{"formula": "Sr5Ge2Bi", "sg": "I4/mcm", "xc": "r2SCAN", "spectrally averaged (400–700 nm) volume-normalised absorption of a small nanosphere in water [μm² per μm³]": 13.1}
{"formula": "monoclinic ordered GeTe0.5Se0.5", "sg": "Pm", "xc": "r²SCAN+rVV10", "spectrally averaged (400–700 nm) volume-normalised absorption of a small nanosphere in water [μm² per μm³]": 10.5}